{"formula": "orthorhombic As1 Hf1 P1 V1", "sg": "Imm2", "xc": "PET-OMat-S (machine-learned potential)", "bulk modulus [GPa]": 135}
{"formula": "MoTiN", "sg": "Pmn21", "xc": "PBE", "density [g/cm³]": 7.193, "mean distance to the nearest neighbour [Å]": 2.072, "lattice constant a [Å]": 2.966, "lattice constant b [Å]": 5.206, "lattice constant c [Å]": 4.719, "mean distance from the Mo site to its 3 nearest neighbours [Å]": 2.117}
{"formula": "trigonal As3 Ga1 In2", "sg": "P3m1", "xc": "PBE", "volume [Å³ per atom]": 27.7}
{"formula": "rhombohedral Br1 Lu1 P1 Sn1", "sg": "R3m", "case": "uniaxially strained by +1.5% along [0001]", "xc": "rVV10", "mean transverse strain [%]": -0.213}